Computed values

[r2SCAN+rVV10] monoclinic Rb3BS3 (P2_1/c), (100) surface: surface formation energy = 0.2 J m⁻²
[HSE06] orthorhombic Li2MgBr4 (Cmmm): calculated minimum direct band gap = 5.84 eV
[r2SCAN+rVV10] rhombohedral K3Au3Bi2 (R-3m): E_f = -0.4 eV atom⁻¹
[r2SCAN] LiY2AlO (P4/mmm): shear elastic modulus = 60 GPa, Young's modulus of elasticity = 144 GPa
[the RPA on the bulk modulus (on r2SCAN's orbitals)] orthorhombic Hf3AlC (Cmcm): bulk modulus in the random-phase approximation = 152 GPa
[r2SCAN] Ti3Pt (Pm-3n): density = 8.82 g/cc, cohesive energy per atom = 5.63 eV atom⁻¹, electronic DOS g(E_F) = 0.712 per eV per atom
[r2SCAN] Hf2NbAl (Fm-3m), (110) surface: surface formation energy = 2.0 J m⁻²
[r2SCAN] trigonal HgAs2O6 (P-31m): E_f = -1.1 eV atom⁻¹